DFT results

At the PBEsol+DMFT at 600 K level, MgMn₅O₈ [I-4m2, #119] shows a share of the density of states projected onto magnetic ions at the poorer edge of that gap of 62 %.

According to r²SCAN+DMFT at 600 K, CaRuO₄ [P-1, #2] (double counting: following, bands: r2scan, kelvin: 600) has a share of the density of states projected onto magnetic ions at the poorer edge of that gap of 45 %.

According to r²SCAN+DMFT at 600 K, Mg₃RuO₆ [R-3, #148] has a share of the density of states projected onto magnetic ions at the poorer edge of that gap of 0.00 %.

According to r²SCAN+DMFT at 600 K, lithium ruthenate [P2₁/m, #11] (double counting: following, bands: r2scan, kelvin: 600) has a share of the density of states projected onto magnetic ions at the poorer edge of that gap of 0.00 %.

According to PBEsol+DMFT at 600 K, KMnPO4 [P-1] has a share of the density of states projected onto magnetic ions at the poorer edge of that gap of 0.00 %.

At the PBEsol+DMFT at 600 K level, LiFeOF₂ [C2/c, #15] shows a share of the density of states projected onto magnetic ions at the poorer edge of that gap of 42 %.

At the r²SCAN+DMFT at 600 K level, wolframite-type manganese molybdate shows a share of the density of states projected onto magnetic ions at the poorer edge of that gap of 1 %.

At the PBEsol+DMFT at 600 K level, BaFe₂(P₂O₇)₂ [P-1, #2] shows a share of the density of states projected onto magnetic ions at the poorer edge of that gap of 48 %.

According to PBEsol+DMFT at 600 K, ferrosoferric oxide [Imma, #74] has a share of the density of states projected onto magnetic ions at the poorer edge of that gap of 63 %.

At the PBEsol+DMFT at 600 K level, Mg₂RuO₄ [P4₁22, #91] shows a share of the density of states projected onto magnetic ions at the poorer edge of that gap of 0.00 %.

According to PBEsol+DMFT at 600 K, ZnCoSi₂O₆ [C2/c, #15] has a share of the density of states projected onto magnetic ions at the poorer edge of that gap of 0.00 %.